PBEsol run on ordered Ta0.5Nb0.5Co2 in No. 187, biaxial ε∥ = -1%, (0001) plane (remark: doubtful) finished: net magnetic moment μ = 0.00 μB/atom